hydrogen interstitial (H_i) in a-In-Ga-Zn-O with In:Ga:Zn = 2:1:3, simulation cell of 162 atoms, sample ID 2 by HSE06 hybrid DFT (remark: a learned potential made the glass; the activation energy is too high, to judge by measurements) → long-range migration barrier from the lowest-energy site, charge state +1 1.23 eV
2H-MoSe2 (space group P63/mmc) doped with 2.0×10²¹ cm⁻³ rhenium occupying 12.5% of the molybdenum sites, layered bulk, neutral dopants in a periodic supercell, undoped r2SCAN+rVV10 lattice parameters, without SOC by r2SCAN on r2SCAN+rVV10 geometries (remark: the same calculation in HSE06 missed its lab check; the sampled k-points may miss some valleys) → optical effective mass of electrons m*_opt 0.664 m_e, plasma energy E_p without background dielectric screening 2.05 eV
wurtzite AlN alloyed with B and Gd at 12.5% and 12.5% of the cation sites, respectively, no applied stress, one SQS realization with cell contents Al36B6Gd6N48 by r2SCAN meta-GGA (remark: the same calculation in r2SCAN+rVV10 missed its lab check) → ion-clamped dielectric constant perpendicular to c 4.81, ε_∞ parallel to c 4.89
O vacancy near the amorphous HfO2/amorphous Al2O3 interface, 5.0 Å into the amorphous Al2O3 from interface 1, total charge 0, reaction: the O vacancy + H2 → 2 H on its cations by HISS (remark: one path at one site in one model; may include a change elsewhere in the stack; not checked against measurements) → activation barrier in the forward direction 0.32 eV, reverse activation energy 3.66 eV, energy of reaction (final minus initial state) -3.35 eV
1.5% biaxially compressed SiO2/Si(001), Si dangling bond (backed by three Si, a model of the Pb1 centre) (charge +1; 1.4 Å into the Si from the interface; nearest its centre are Si at 0.0 Å, Si at 2.3 Å and Si at 2.3 Å) in a stack by PBEsol on HSE06 geometries (remark: atoms' shifts narrowly missed their lab check; one small model of the interface) → defect-induced initial-state ΔE_B(Si 2p) for one atom at a distance of 0.0 Å from the defect center 1.34 eV, defect-induced Si 2p core-level binding energy shift (initial-state approximation, single atom at 2.3 Å from the defect centre, lower-valued of 2 groups there) 0.51 eV, initial-state Si 2p BE shift due to the defect for the atom with the higher of 2 distinct values 2.3 Å from its center 0.63 eV, defect-induced initial-state ΔE_B(Si 2p) for one atom at a distance of 2.4 Å from the defect center 0.56 eV, defect-induced initial-state ΔE_B(Si 2p) for one atom at a distance of 3.1 Å from the defect center 0.58 eV, defect-induced initial-state ΔE_B(O 1s) for one atom at a distance of 3.2 Å from the defect center 0.39 eV
Ag at the Σ5 (210)[001] symmetric tilt grain boundary in bcc Mo, substituting for Mo, 1.13 solute atoms per nm² by PBEsol + Landauer transport (remark: the same calculation in r2SCAN missed its lab check on pure metals' clean boundaries; may not be converged) → impurity-induced excess boundary resistance (resistance × area) 0.043 fΩ m², RA 0.951 fΩ m², average electron reflection coefficient 54.3 %, Landauer conductance per unit area 0.5718 ×10¹⁵ S/m²
amorphous HfSiO4, one Ne atom, at one cell's lowest site, centred 3.04 Å from the nearest atom of the undisturbed glass, closest contact Ne to O 3.05 Å, at rest by r2SCAN+rVV10 (remark: a learned potential made the glass) → harmonic wavenumber ν̃ of the highest-frequency guest mode in a rigid glass matrix 60 cm-1, rigid-host harmonic frequency ω of guest mode 2 (in descending order of frequency) 60 cm-1
V2N (P-31m), interstitial H, most stable site, H taken from H2 gas by r2SCAN+rVV10 on rescaled r2SCAN geometries (remark: not checked against measurements) → solution energy without ZPE correction -0.13 eV, energy of dissolution (r2SCAN ZPVE included) -0.10 eV
amorphous In-Ga-Zn-O (In:Ga:Zn = 3:1:2), O atom (bonded to 3 In and 1 Zn; 2.88 Å from the defect) at interstitial H (charge -1; as H on metal; nearest metals In at 1.7 Å, In at 3.1 Å, In at 3.3 Å, Ga at 3.6 Å and Zn at 3.7 Å) by r2SCAN meta-GGA (remark: such values missed their lab check; a learned potential made the glass; usually not the lowest form at this charge; the sign means little, as η is near 1) → NQCC C_Q for ¹⁷O -1.93 MHz, EFG asymmetry parameter η 0.98
SiH2I adsorbed on Si-terminated CoSi2(111) precovered with 16.1 Si per nm², 1.12 nm² cell by optB88-vdW//rev-vdW-DF2 (remark: the same calculation in rev-vdW-DF2 missed its lab check on clean surfaces) → energy of formation from SiH4(g), HI(g) and H2(g) -1.57 eV, shift in adsorption energy vs. the clean surface (positive if weaker) 0.20 eV
initially clean a-InGaZnO4 after O → 2 Br exchange at 6.0 O sites per nm², simulation cell with a 1.16 nm² cross-section parallel to the surface by r2SCAN+rVV10 (remark: a rebuilt layer, which a real surface needn't reach; one patch of a glass that a learned potential made) → mean Bader charge on the unmodified surface, lifted Ga bonded to 2 added Br 1.89 e, mean Bader charge of lifted surface Ga bonded to 2 Br from the added atoms, after modification 1.71 e, ⟨d(Ga–O)⟩ before modification (unbroken back bonds, lifted surface Ga bound to 2 added Br) 1.775 Å, Ga–O bond length following modification, averaged over the intact back bonds of raised surface Ga bonded to 2 added Br 1.827 Å
3C-SiC (F-43m), Nb at the Si position, in the q = +1 charge state by DFT (PBEsol) (remark: from a small supercell, whose images affect the defect strongly) → interatomic separation r(Nb-C) for the 4 C atoms closest to Nb 2.02 Å, k_stretch(Nb–C) for the 4 nearest C atoms 15.2 eV/Å²
the gas-phase reaction WF6(PMe3) → WF6 + PMe3 by ωB97M(2)//PBE0-D3(BJ) (remark: this method missed its lab check) → bond strength as the dissociation enthalpy at T = 298 K 60.7 kJ mol⁻¹
AlCl3 adsorbed on bare monoclinic HfO2(001), coverage 0.95 per nm², reacted: split into AlCl2 (on Hf and O) and Cl (on Hf), 1 Al-Cl bond opened by RPBE-D3//r2SCAN+rVV10 (remark: not checked against measurements; counts from the monomer, though the vapour can be largely dimers; the surface is metastable, as it has a lower form; other products may be lower) → reactive adsorption energy relative to the gas-phase molecule (negative = exothermic) -3.94 eV
Si–N bond cleavage in the silicon nitride cluster model Si(NHSiH3)2F-NHSiH3 by HF with H3PO4 in aqueous solution, 3 additional explicit water molecules, 1 M preassociated etchant, associative pathway by ωB97M-V/SMD//B3LYP-D4 (remark: this method missed its lab check) → electronic energy of the third intermediate (an adduct) with respect to the isolated reactants -112.5 kJ mol⁻¹, electronic energy of the fourth transition state relative to the separated reactants (2 H transfers) -86.4 kJ/mol, electronic energy of the adduct formed as the fourth intermediate, taking the reactants at infinite separation as zero -151.2 kJ mol⁻¹, TS5 electronic energy for the Si–N scission step referenced to the reactants at infinite separation -97.2 kJ mol⁻¹, electronic energy of the product complex relative to the isolated reactants -132.8 kJ mol⁻¹
amorphous Al2O3 with 7.2 F per nm², surface Al atom (bonded to F and 4 O, and to O of the adsorbate; 1.7 Å below the adsorbate-free surface's top heavy atom) beside intact adsorbed iPrOH, coverage 0.90 per nm² by r2SCAN+rVV10 (remark: one small patch, and a learned potential made the glass; the surface is metastable, as it has a lower form) → r(Al-F) 1.82 Å, shortest Al–O bond 1.84 Å, longest Al–O bond 2.12 Å, aluminum–oxygen bond distance to the adsorbate 1.90 Å
NbSi2 (P6_222), self-supporting film (orientation (0001), thickness 0.22 nm), 1-atom-thick layer by r2SCAN meta-GGA (remark: not checked against measurements; magnetic here, unlike the bulk, perhaps spuriously) → energy per atom relative to the bulk crystal at 0 K 1.983 eV/atom, surface excess energy based on nominal area at 0 K 2.38 J m-2
Ni in place of an interfacial Al atom in the NiAl(110)/Ru(0001) coincidence cell, one antisite atom in 0.93 nm², cells matched 8:15 at the surfaces, in-plane twist 30°, Ru strains -0.2% and -2.2% by r2SCAN meta-GGA (remark: this method missed its lab check; an idealized interface, with no sites tried inside the Ru; the conductor would break within itself first) → Rice–Wang change in the work of separation per antisite atom on the NiAl fracture surface (negative if embrittling) 0.20 eV, ΔW_sep, antisite on the NiAl fracture surface, per unit area 0.03 J m-2
H interstitial near the o-Hf0.5Zr0.5O2(100)/a-SiO2 interface, 4.1 Å into the orthorhombic Hf0.5Zr0.5O2 from interface 1, bonded to 1 O at charge +1, bonded to 1 Hf + 1 Zr at charge -1 by HISS (remark: one site in one model; the H stays a proton, with its electrons on the stack's own atoms; the same calculation in HSE06 missed its lab check) → effective Hubbard correlation energy U of the defect at charge 0 -2.73 eV
clean Co(0001), surface Co atom (bonded to 9 Co, and to O of the adsorbate; 0.1 Å above the adsorbate-free surface's top heavy atom; one of 2 alike) beside intact adsorbed MeCHO, at a coverage of 1.19/nm² by PBEsol ΔSCF on r2SCAN+rVV10 geometries (remark: about the mean of a spin-split line) → binding energy offset of the cobalt 2p3/2 photoemission peak from the substrate's own peak -0.16 eV
activated complex in the gas-phase protolytic reaction between ZrF4 and CH3OH that yields Zr(CH3O)F3 and HF, singlet-state reaction by ωB97X-D3(BJ) → absolute frequency of the imaginary mode 203 cm-1, q_Hirshfeld (first reactant fragment) -0.06 e
gas-phase reaction Ga(NMe2)2(OH) → Ga(NMe2)(OH) + NMe2 by ωB97M-V//PBE0-D3(BJ) (remark: not checked against measurements) → bond strength as the dissociation enthalpy at T = 298 K 299.4 kJ mol⁻¹, Gibbs free energy change of the reaction at 298 K and 1 bar 244 kJ mol⁻¹, Gibbs free energy change of the reaction at 500 K and 1 bar 206 kJ mol⁻¹, Gibbs free energy change of the reaction at 700 K and 1 bar 169 kJ mol⁻¹
an isolated pair of neutral Mg and W atoms, lowest electronic state found, spin-unrestricted by scalar-relativistic MP2 (remark: unlike r2SCAN's) → N↑ − N↓ at 1.1 Å separation 4
RuTaTe4 (Pmn2_1), r2SCAN-optimized geometry with lattice parameters a < b < c by r2SCAN + spin-orbit coupling (remark: without dispersion, so weakly bound layers or chains may lie too far apart) → average carrier speed at the Fermi level 2.76 ×10⁵ m/s
a bilayer of α-In2Se3-type Ga2Se3 (fourfold side down) sliding from AbBcA BaAcB to AbBcA CbBaC stacking, sites lettered from the bottom, anions in capitals by optB86b-vdW (remark: not checked against measurements; rough, as the gap is nearly or fully closed; sensitive to the choice of valence shells) → interlayer binding energy (in AbBcA BaAcB stacking) 19.80 meV/Å², peak interlayer shear stress (out of AbBcA BaAcB stacking) 301 MPa
aqueous cleavage of the Ga-O bond of Ga(OH)2(H2O)-OZn(OH)(H2O)2 (a cluster model of an oxide of In, Ga, Zn or Sn, such as IGZO or ITO) by HF with H3O⁺, route starting with metal binding of the new group, in 1 M pre-associated etchant with 3 extra explicit solvent waters by ωB97M-V/C-PCM//B3LYP-D4 (remark: this method missed its lab check; the metal has fewer neighbors than in many solids, so may react far more easily than its film; the metal may hold too few waters; ωB97M-V's barriers on metals are below measured ones; forms with a further bridge, which can be much lower, were left out) → Gibbs energy of activation at 25 °C taken as the largest increase from the reactants or any preceding minimum 69.9 kJ mol⁻¹, log10(k_Eyring/s⁻¹) per bond at 25 °C with 1 mol/L pre-associated etchant 0.6
added fluorine atom in amorphous Ti35Al15N50, in one cell, at the highest saddle of the easiest endless path, with nearby atoms Ti 2.00, Al 2.27, N 2.28 Å away, without zero-point energy by r2SCAN meta-GGA (remark: not checked against measurements; for H in metallic glasses such barriers are mostly above the measured ones; a learned potential made the glass) → activation energy for permeation per atom relative to F2 gas -2.32 eV
amorphous indium gallium oxide with an atomic In:Ga ratio of 1:1, In atom (bonded to 5 O; 2.61 Å from the defect) at interstitial H (charge -1; as a hydroxyl; nearest metals Ga at 2.4 Å, In at 2.6 Å, Ga at 2.9 Å, Ga at 3.0 Å and Ga at 3.1 Å) by r2SCAN meta-GGA (remark: not checked against measurements; a learned potential made the glass; metals trap two of the electrons, and in HSE06 such forms are almost never as stable as charge +1; includes a lasting rearrangement of the glass; without the cell's charged background, about 0.2 eV higher per unit of positive charge; with the core hole its sign may differ) → initial-state In 1s binding energy relative to the average for indium in the defect-free film 0.24 eV, initial-state contribution to the In 1s binding energy shift, referenced to the same atom with no defect present -0.09 eV
amorphous In-Ga-Zn oxide (In:Ga:Zn = 5:1:3), In atom (with a share of the trapped electrons; neighbours O at 2.22, 2.22, 2.24 and 2.24 Å; nearest metal In at 2.75 Å; 3.97 Å from the defect) at interstitial H (charge -1; as a hydroxyl; nearest metals Zn at 2.6 Å, In at 2.6 Å, Zn at 3.0 Å, In at 3.0 Å and In at 3.2 Å) by LAK ΔSCF on r2SCAN geometries (remark: not checked against measurements; a learned potential made the glass; it may ionize in a larger cell; metals trap two of the electrons, and in HSE06 such forms are almost never as stable as charge +1; includes a lasting rearrangement of the glass; without the cell's charged background, about 0.2 eV higher per unit of positive charge) → In 3d XPS binding energy shift vs. the mean over In atoms in the defect-free film -0.34 eV
Si, C–C complex (C_{i}–C_{i}), charge -1, C2h symmetry, local vibrational mode: the 4th highest of 5 by r2SCAN meta-GGA → Δω_harm (¹²C→¹³C at both defect C atoms) -19.5 cm-1, Δω_harm (²⁸Si→³⁰Si, one Si at 1.81 Å from defect C) -4.5 cm-1
zinc-blende GaAs (F-43m), B on Ga's site next to a vacancy of Ga, in the lowest form on its migration path by HSE06 hybrid DFT (remark: the same calculation in r2SCAN missed its lab check) → lowest principal value of the force dipole tensor at defect charge q = -3, Fermi level at the top of the valence band (positive when it dilates the crystal) -16.6 eV, intermediate principal value of the elastic dipole tensor (positive = expansive) for charge state -3, Fermi level at the VBM -16.0 eV, largest principal value of the elastic dipole tensor in charge state -3 with the Fermi level at the VBM (positive for lattice expansion) -13.4 eV
post-reaction complex for the gas-phase ligand metathesis TiCl4 + Al(C2H5)3 → Ti(C2H5)Cl3 + Al(C2H5)2Cl, spin singlet by PW6B95-D3(BJ)//ωB97X-D3(BJ) (remark: not checked against measurements) → H(298 K) − ΣH(free reactants, 298 K) -105.6 kJ mol⁻¹